First-principles data

Compound	System	Functional	Remark	Stable charge state q at EF = EV (amorphous HfO₂) [e]	q at EF = E_CBM of amorphous HfO₂ [e]
interstitial-type H defect near the boundary of non-crystalline HfO₂ on non-crystalline SiO₂	within amorphous HfO₂, 3.8 Å off interface 1, attached to 1 O in charge state q = +1, to 3 Hf in charge state q = -1	TASK	one site in one model; shallow levels aren't counted	1	-1